Task: estimate the RPBE-D3(0) on r²SCAN+rVV10 geometries result for a single Si atom on free-standing monolayer 1H-WSe<sub>2</sub> with two Se vacancies, one per face, as close together as possible (remark: barely checked against measurements).
Answer: E(host) + E(free atom) − E(host + atom) at the lowest-energy site 3.81 eV and deepest-site energy with respect to the adsorbed atom on the undefected layer -2.50 eV

Task: estimate the RPBE on rescaled r²SCAN geometries result for the Co_Cu–Mn_Cu defect pair in copper (Cu) (space group No. 225) (108-site supercell, 2.56 Å apart, on lattice sites 2.53 Å apart, sharing 4 host neighbours, parallel moments) (remark: the same calculation in r2SCAN missed its lab check on indium's pairs in Cu and Ag).
Answer: pair binding energy (positive when binding is favorable) 0.152 eV

Task: estimate the RPBE on r²SCAN+rVV10 geometries result for isolated Cd atom on substrate-free 1T-PtS<sub>2</sub> single layer with a cross-layer S vacancy pair on nearest-neighbour top and bottom sites (remark: the same calculation in r2SCAN+rVV10 missed its lab check; the empty opening is metastable).
Answer: −ΔE<sub>ads</sub> at the most stable site, relative to the free atom 0.24 eV, energy at the penetration transition state, referenced to the free atom 1.19 eV, energy change from an adatom on the pristine sheet to the most stable site -0.62 eV and transition-state energy for passing through the sheet, relative to an adatom on the pristine sheet 0.81 eV

Task: estimate the PBEsol on rescaled r²SCAN geometries result for the N-N pair (interstitial N) in Mo (space group Im-3m) (108-site supercell, 3.68 Å apart, sharing 1 host neighbour, each N beside 6 Mo) (remark: not checked against measurements; the interaction reaches far, so further shells and periodic images may matter).
Answer: pair binding energy (positive when binding is favorable) 0.325 eV